We ran r2SCAN+SOC on AcCN2F (P21/m, No. 11) (remark: doubtful: it includes the strain energy of another functional's geometry) and found that its heat of formation is -1.9 eV atom⁻¹.
When a neutral O interstitial (O_i) in Ti3Sb (I4/mmm, No. 139) (36-site supercell) is calculated with PBEsol+DMFT, the largest persistent d-electron local moment in the paramagnet is 0.580 Bohr magnetons and the largest instantaneous d-electron local moment is 1.748 Bohr magnetons.
When W3Si5C8 (Cm, No. 8) is calculated with AM05, the N(E) within ~0.4 eV of EF is 0.221 states/eV per atom.
We ran HSE06 on a neutral N interstitial (N_i) in Nb15In (Pm-3m, No. 221) (32-site supercell) and found that its N(E) within ~0.4 eV of EF is 0.833 states/eV per atom.